Calculated properties

formula & space group & system & theory & remark & result & experiment \\
\hline
InSbTe$_3$ & - & two-dimensional (2D) nanosheet, under an in-plane biaxial strain of +1% & PBE & doubtful & electron affinity χ 4.54 eV & - \\
Ga3Al3N5Sb & Cm & - & r2SCAN & - & calculated energy band gap 0.00 eV & - \\
PbSiGe$_2$ & No. 115 & uniaxially strained by +1.2% along [100] & PBEsol & - & strain energy 0.852 meV atom⁻¹; uniaxial normal stress (compression negative) 0.850 GPa & - \\
ScN & No. 194 & P63/mmc before relaxation & PBE & - & volumetric mass density 4.224 g cm⁻³; mean distance to the closest neighbouring atom 2.265 Å; lattice parameter a 3.134 Å; c 5.451 Å; shortest Sc nearest-neighbor distance 2.265 Å & ScN (B1, Fm-3m): density 4.21 g/cm³ \\